Q: What does r2SCAN give for Cu3Au-type CrPt$_{3}$ (+0.75% biaxial strain in the (001) plane)?
A: The softest optical mode frequency at q = 0 (negative if unstable) is 115.4 cm-1.